Calculated properties

When amorphous P9Te40Se51 (at.%) is calculated with r2SCAN with HSE06's shift (remark: a learned potential made the glass; this method failed a lab check: Tauc gap, between like materials), the calculated Tauc gap is 0.782 eV.
When amorphous Ge50S30Si20 is calculated with r2SCAN with HSE06's shift (remark: a learned potential made the glass; this method failed a lab check: Tauc gap, between like materials), the calculated Tauc gap is 0.884 eV.
We ran r2SCAN with HSE06's shift on amorphous Si67Al33 oxynitride with 20% N (remark: a learned potential made the glass) and found that its calculated Tauc gap is 5.72 eV and its refractive index at 633 nm is 1.640.
When amorphous Si59Al35Y6 oxynitride with 50% N is calculated with r2SCAN with HSE06's shift (remark: a learned potential made the glass), the calculated Tauc gap is 4.98 eV and the refractive index at 633 nm is 1.865.
When amorphous SiO2–Al2O3–Y2O3 (66.7 mol% SiO2, 19.3 mol% Al2O3, 14 mol% Y2O3) is calculated with r2SCAN with HSE06's shift (remark: a learned potential made the glass), the calculated Tauc gap is 6.51 eV and the refractive index at 633 nm is 1.658.
When amorphous Ta2O5–Bi2O3–PbO (40.7 mol% Ta2O5, 22 mol% Bi2O3, 37.4 mol% PbO) is calculated with r2SCAN with HSE06's shift (remark: a learned potential made the glass), the calculated Tauc gap is 4.11 eV and the refractive index at 633 nm is 2.182.
We ran r2SCAN with HSE06's shift on amorphous GeO2–SnO2–ZnO–WO3 (30 mol% GeO2, 25 mol% SnO2, 25 mol% ZnO, 20 mol% WO3) (remark: a learned potential made the glass) and found that its calculated Tauc gap is 3.68 eV and its refractive index at 633 nm is 1.912.
When amorphous Ge29As5Te40Se26 (at.%) is calculated with r2SCAN with HSE06's shift (remark: a learned potential made the glass; this method failed a lab check: Tauc gap, between like materials), the calculated Tauc gap is 0.744 eV.
When amorphous Ge7Sb43Se8S42 (at.%) is calculated with r2SCAN with HSE06's shift (remark: a learned potential made the glass; this method failed a lab check: Tauc gap, between like materials), the calculated Tauc gap is 1.17 eV.
We ran r2SCAN with HSE06's shift on amorphous Si0.61Mg0.39O0.64N0.64 (remark: a learned potential made the glass) and found that its calculated Tauc gap is 4.81 eV and its refractive index at 633 nm is 1.821.
When amorphous SiO2–B2O3 (88.9 mol% SiO2, 11.1 mol% B2O3) is calculated with r2SCAN with HSE06's shift (remark: a learned potential made the glass), the calculated Tauc gap is 8.20 eV and the refractive index at 633 nm is 1.464.
When amorphous As42Te58 (at.%) is calculated with r2SCAN with HSE06's shift (remark: a learned potential made the glass; this method failed a lab check: Tauc gap, between like materials), the calculated Tauc gap is 0.603 eV.
When amorphous Ta2O5–La2O3–Nb2O5 (54 mol% Ta2O5, 30 mol% La2O3, 16 mol% Nb2O5) is calculated with r2SCAN with HSE06's shift (remark: a learned potential made the glass), the calculated Tauc gap is 4.61 eV and the refractive index at 633 nm is 2.093.
When amorphous Sb51Ge15Se34 is calculated with r2SCAN with HSE06's shift (remark: a learned potential made the glass; this method failed a lab check: Tauc gap, between like materials), the calculated Tauc gap is 0.319 eV.
When amorphous SiO2–K2O–B2O3 (73.4 mol% SiO2, 15.2 mol% K2O, 11.4 mol% B2O3) is calculated with r2SCAN with HSE06's shift (remark: a learned potential made the glass), the calculated Tauc gap is 6.54 eV and the refractive index at 633 nm is 1.472.
When amorphous SiO2-GeO2 (molar ratio 83:17) is calculated with r2SCAN with HSE06's shift (remark: a learned potential made the glass), the calculated Tauc gap is 6.47 eV and the refractive index at 633 nm is 1.506.
When amorphous SiO2–B2O3–P2O5–Al2O3 (66.7 mol% SiO2, 14.7 mol% B2O3, 14 mol% P2O5, 4.7 mol% Al2O3) is calculated with r2SCAN with HSE06's shift (remark: a learned potential made the glass), the calculated Tauc gap is 7.70 eV and the refractive index at 633 nm is 1.490.
We ran r2SCAN with HSE06's shift on amorphous HfO2-SiO2 (molar ratio 86:14) (remark: a learned potential made the glass) and found that its calculated Tauc gap is 5.67 eV and its refractive index at 633 nm is 1.995.
When amorphous Si60B30P10 oxide is calculated with r2SCAN with HSE06's shift (remark: a learned potential made the glass), the calculated Tauc gap is 8.07 eV and the refractive index at 633 nm is 1.480.
We ran r2SCAN with HSE06's shift on amorphous As26Sb24Te50 (remark: a learned potential made the glass; this method failed a lab check: Tauc gap, between like materials) and found that its calculated Tauc gap is 0.595 eV.
When amorphous Ag10Ge23Te37S30 (at.%) is calculated with r2SCAN with HSE06's shift (remark: a learned potential made the glass; this method failed a lab check: Tauc gap, between like materials), the calculated Tauc gap is 0.674 eV.
When amorphous SiO2–B2O3–CaO–Al2O3 (38.7 mol% SiO2, 16.1 mol% B2O3, 32.3 mol% CaO, 12.9 mol% Al2O3) is calculated with r2SCAN with HSE06's shift (remark: a learned potential made the glass), the calculated Tauc gap is 6.74 eV and the refractive index at 633 nm is 1.582.
We ran r2SCAN with HSE06's shift on amorphous ZnO–SiO2–WO3 (56 mol% ZnO, 30 mol% SiO2, 14 mol% WO3) (remark: a learned potential made the glass) and found that its calculated Tauc gap is 4.24 eV and its refractive index at 633 nm is 1.820.
We ran r2SCAN with HSE06's shift on amorphous SiO1.41N0.4 (remark: a learned potential made the glass) and found that its calculated Tauc gap is 6.09 eV and its refractive index at 633 nm is 1.594.
When amorphous Al0.5Si0.5O1.52N0.15 is calculated with r2SCAN with HSE06's shift (remark: a learned potential made the glass), the calculated Tauc gap is 5.95 eV and the refractive index at 633 nm is 1.631.
We ran r2SCAN with HSE06's shift on amorphous SiO2–Al2O3–Y2O3–B2O3 (47.3 mol% SiO2, 19.1 mol% Al2O3, 18.3 mol% Y2O3, 15.3 mol% B2O3) (remark: a learned potential made the glass) and found that its calculated Tauc gap is 6.36 eV and its refractive index at 633 nm is 1.657.
When amorphous Ge17Te33S50 (at.%) is calculated with r2SCAN with HSE06's shift (remark: a learned potential made the glass; this method failed a lab check: Tauc gap, between like materials), the calculated Tauc gap is 1.14 eV.
When amorphous TiO2–La2O3–GeO2 (72.9 mol% TiO2, 17.6 mol% La2O3, 9.4 mol% GeO2) is calculated with r2SCAN with HSE06's shift (remark: a learned potential made the glass), the calculated Tauc gap is 4.30 eV and the refractive index at 633 nm is 2.189.
When amorphous La60Zr40 oxynitride with 10% N is calculated with r2SCAN with HSE06's shift (remark: a learned potential made the glass), the calculated Tauc gap is 3.86 eV and the refractive index at 633 nm is 2.182.
We ran r2SCAN with HSE06's shift on amorphous La2O3–Nb2O5 (57 mol% La2O3, 43 mol% Nb2O5) (remark: a learned potential made the glass) and found that its calculated Tauc gap is 4.72 eV and its refractive index at 633 nm is 2.093.
When amorphous ZrO2–TiO2–Bi2O3 (55.9 mol% ZrO2, 32.4 mol% TiO2, 11.7 mol% Bi2O3) is calculated with r2SCAN with HSE06's shift (remark: a learned potential made the glass), the calculated Tauc gap is 3.96 eV and the refractive index at 633 nm is 2.321.
We ran r2SCAN with HSE06's shift on amorphous Si0.55Al0.45O1.29N0.32 (remark: a learned potential made the glass) and found that its calculated Tauc gap is 5.73 eV and its refractive index at 633 nm is 1.666.